rev-vdW-DF2 predicts that B adatom on Ru(0001) has a net Bader charge on the adsorbate of 0.01 e, a work function change on adsorption (one adsorbate per 1.02 nm²) of 0.08 eV and a highest harmonic wavenumber of the adsorbate of 554 cm-1.